Formula, Space group, Case, Theory, Remark, Arsenic-75 quadrupolar coupling constant CQ [MHz], Asymmetry parameter of the electric-field-gradient (EFG) tensor
zinc-blende GaAs, F-43m, "O on As's site next to Sn on Ga's site, charge +1, spin 1/2, about C3v symmetry, nucleus: As with 4 Ga at 2.44 to 2.46 Å, 4.81 Å from the atom with the most spin, mean of 3 alike", HSE06 hybrid DFT, "this charge is never the stable one; rough, as it's sensitive to the k-mesh", -7.22, 0.77